Calculated properties

CoPt₃AgCd₃ (No. 99); WC; net spin moment 0.2 μB per atom